r2SCAN+rVV10//rev-vdW-DF2 run on elementary step cyclo[CCCH2CH2CHCHCH2CH2]* + O* -> cyclo[CCCH2CH2CCHCH2CH2]* + OH* on the Ir(100) surface (remark: the same calculation in rev-vdW-DF2 missed its lab check) finished: activation barrier from the separately adsorbed reactants = 1.08 eV
optB88-vdW//rev-vdW-DF2 run on reaction Ni(tmeda)Cl2* + Al(CH3)2* → Ni(tmeda)Cl* + Al(CH3)2Cl* on Ni(111), tmeda: tetramethylethylenediamine (remark: the same calculation in rev-vdW-DF2 missed its lab check; the path may rise further; only an estimate, as no saddle converged; the top lies below the separated reactants or products) finished: activation barrier from the separately adsorbed reactants = -0.18 eV
RPBE//rev-vdW-DF2 run on reaction TiCpCl3* + H* → TiCl3* + CpH* on Si/Ti-terminated C54-TiSi2(131) (axes a < b < c) (remark: the saddle is only one stage's, and another may be higher; DFT didn't follow the whole path) finished: activation barrier from the separately adsorbed reactants = 1.91 eV
RPBE//rev-vdW-DF2 run on the reaction acac* + N2H4* → Hacac* + NH2NH* on Pt(111), Hacac: acetylacetone (enol), acac: acetylacetonate (remark: a lower minimum lies just before the saddle) finished: activation barrier from the separately adsorbed reactants = 0.44 eV